r²SCAN gives Zn<sub>10</sub>Au<sub>4</sub>RhIr (No. 65) (remark: doubtful: it includes the strain energy of another functional's geometry) an IrAu<sub>2</sub>Zn<sub>5</sub>–RhAu<sub>2</sub>Zn<sub>5</sub> mixing energy (I4/mmm endmembers as reference) of 0.289 meV atom⁻¹.